Calculated properties

| Formula | Symmetry | Method | Density of states within about 0.4 eV of the Fermi level [states/eV per atom] | Shear modulus (Hill average) [GPa] | Young's modulus (Hill average) [GPa] | Highest zone-centre vibration of the computed cell [cm⁻¹] | Poisson's ratio (Hill average) | Longitudinal speed of sound in a polycrystal [km/s] |
|---|---|---|---|---|---|---|---|---|
| chromium palladium platinum nitride (Cr₆PdPtN₂) | No. 225 | GGA-PBEsol | 1.267 | 163.7 | 414.7 | 681.8 | 0.267 | 7.243 |